DFT results

With DFT (PBEsol), we obtain for Cs2Pb2BrCl5 [No. 139] (remark: doubtful: the cell and its end members may not have kept one structure) a CsPbBr3–CsPbCl3 mixing energy (Pm-3m endmembers as reference) of 1.405 meV per atom.
With PET-OMAD-S (machine-learned potential), we obtain for CsPbBrCl2 perovskite [No. 123] (remark: doubtful: the cell and its end members may not have kept one structure) a CsPbBr3–CsPbCl3 mixing energy (Pm-3m endmembers as reference) of 1.775 meV per atom.
With DFT (PBEsol), we obtain for Cs2Pb2Br5Cl [No. 139] (remark: doubtful: the cell and its end members may not have kept one structure) a CsPbBr3–CsPbCl3 mixing energy (Pm-3m endmembers as reference) of 1.122 meV per atom.